Computed values

At the LDA level, the GeSY (100) surface (space group #129) (11.2 Å film) shows a density of states within about 0.2 eV of the Fermi level of 0.446 states/eV per atom.

At the SOGGA level, AuSbSe$_3$Sr (space group #11) shows a density of states within about 0.4 eV of the Fermi level of 0.105 states/eV per atom.

According to r2SCAN, Ag$_2$SSiTe$_2$ (space group #36) has a formation energy of -0.18 eV per atom.

According to HSE06, $\mathrm{P_{Sb}}$ in LaSSbZn (space group #166) (1 in 8) has a theoretical widest gap near the Fermi level of 0.365 eV and a theoretical gap between filled and empty levels of 0.365 eV.

According to r2SCAN, Cs$_2$Ni$_3$S$_4$ (space group #69) has a theoretical smallest direct gap of 1.316 eV.

According to HSEsol, the ordered PbS$_{0.2}$Se$_{0.4}$Te$_{0.4}$ (010) surface (space group #12) (6.6 Å film) has a theoretical smallest direct gap of 0.274 eV.

At the WC level, the ordered Ga$_{1.5}$Al$_{0.5}$Se$_{0.5}$Te$_{2.5}$ (010) surface (space group #8) (8.3 Å film) shows an ionization energy of 5.37 eV.

At the vdW-DF3-opt1 level, the Al$_3$Zn (010) surface (space group #12) (8.4 Å film) shows a work function of 4.03 eV.